Simulation summary

HSE06 on r2SCAN+rVV10 geometries run on monolayer of ZrSe₂ atop a polar Al₂Se₃ monolayer isostructural with α-In₂Se₃, 1×1-on-1×1 heterostructure, misfit strain in the polar layer, its tetrahedral side in contact, its dipole directed toward ZrSe₂ (remark: not checked against measurements) finished: E_VBM(ZrSe₂) − E_VBM(polar layer) = -0.863 eV, E_VBM(ZrSe₂) − E_vac(below the polar layer) = -8.064 eV, E_CBM(ZrSe₂) − E_CBM(polar layer) = -2.097 eV, ZrSe₂ CBM referenced to the vacuum level on the polar-layer side = -6.872 eV